{"formula": "monoclinic Al2B4PAs5", "sg": "Cm", "xc": "SevenNet-l3i5 (machine-learned potential)", "V/N [Å3/atom]": 16.2}
{"formula": "hexagonal InPdPtPr", "sg": "P6_3mc", "xc": "PBEsol", "net magnetic moment μ [μ_B/atom]": 0.55}
{"formula": "hexagonal Ni5Co", "sg": "P-62m", "xc": "r²SCAN", "net magnetic moment μ [μ_B/atom]": 0.90}
{"formula": "rhombohedral VAuO2", "sg": "R-3m", "case": "15 GPa", "xc": "PBEsol+DMFT", "calculated Eg [eV]": 0.00}
{"formula": "trigonal PdCr2Se6", "sg": "P-31m", "case": "2 GPa", "xc": "MS-B86bl", "V/N [Å3/atom]": 20.4}
{"formula": "cubic Fe7Ta", "sg": "Fm-3m", "case": "keeping the TaPd7 lattice", "xc": "OFR2", "DOS within ~0.2 eV of EF [states/eV per atom]": 1.345, "degree of spin polarisation around EF [%]": -80.58, "highest spin moment of any atom [μB]": 3.035}
{"formula": "VPtPdCu", "sg": "F-43m", "xc": "HSE06", "calculated Eg [eV]": 0.00}
{"formula": "orthorhombic Bi2ZrSb", "sg": "Cmc2_1", "xc": "SCAN", "DOS within ~0.2 eV of EF [states/eV per atom]": 0.441}